First-principles data

Calculations on the (110) facet of zinc-blende SiGe (7.9 Å film with H-terminated surfaces) with DFT-PBE yield a surface formation energy with respect to the bulk and H2 molecules of 0.229 J/m².

With DFT-PBE, we obtain for the (11-20) surface of La2ScAlO6 (R-3) (8.4 Å film) an average nearest-neighbor distance of 2.011 Å, a slab thickness between the outermost nuclei of 7.571 Å and a min. internuclear distance of 1.834 Å.

Calculations on an isolated sheet of ReSTe (R3m, no. 160) (2L) with PBE+D3(BJ) yield a mean density of states in a window of roughly ±0.2 eV centred on E_F of 0.801 states/eV per atom.

With DFT-PBE, we obtain for a W-for-Zr substitution in ZrTaB4 (P6/mmm, no. 191) (site fraction 1/4) a mean density of states in a window of roughly ±0.4 eV centred on E_F of 0.281 states/eV per atom.

Calculations on Th2SiGeO8 (I-4m2, no. 119) with MACE-MPA-0 (machine-learned potential) yield a formation energy of -3.25 eV/atom.

With rev-vdW-DF2, we obtain for Nb2Mo3 (C2/m, no. 12) a computed bandgap energy of 0.00 eV.

Calculations on InGaSb2 (Cm, no. 8) with PET-OMat-S (machine-learned potential) yield a bulk modulus of 45 GPa.

With MACE-MPA-0 (machine-learned potential), we obtain for a neutral Li vacancy defect (site 1 of 4) in tetralithium silicate (P-1, no. 2) (54-atom supercell, referenced to the pure elements) an energy of formation of 3.54 eV.

Calculations on the (001) surface of Ti2WSi6 (C222) (6.5 Å film) with DFT-PBEsol yield an E_vac − E_F of 3.80 eV.

With PBE+D3, we obtain for a C-for-N substitution in trisodium nitride (P6/mmm, no. 191) (site fraction 1/8) (remark: doubtful: the cell isn't fully relaxed) a substitutional energy of 3.56 eV.

Calculations on the (10-10) facet of BaCu (P63/mmc, no. 194) (11.6 Å thick film) with PBE+D3(BJ) yield a mean density of states in a window of roughly ±0.2 eV centred on E_F of 0.741 states/eV per atom.

With DFT (r2SCAN), we obtain for TiVO4 (Cmcm, no. 63) (remark: doubtful: it includes the strain energy of another functional's geometry) a formation energy of -2.87 eV/atom.

Calculations on a neutral W vacancy defect (site 2 of 2) in W3MoTe8 (P-6m2, no. 187) (supercell size: 36 atoms) with rev-vdW-DF2 yield an average outward relaxation of the first-neighbor shell around the defect of -0.070 Å and a greatest distance moved by any host atom of 0.073 Å.

With r²SCAN+rVV10, we obtain for the (10-10) facet of ZrMn2 Laves phase (4.2 Å thick film) (remark: doubtful) an E_vac − E_F of 3.68 eV.

With hybrid DFT (HSE06), we obtain for the (11-20) facet of B2NP (R3m, no. 160) (8.7 Å thick film) a computed bandgap energy of 1.15 eV.

Calculations on the (11-20) facet of Ga4AlN3P2 (R3m, no. 160) (6.8 Å thick film) with DFT (r2SCAN) (remark: doubtful: it includes the strain energy of another functional's geometry) yield a surface formation energy of 0.63 J/m².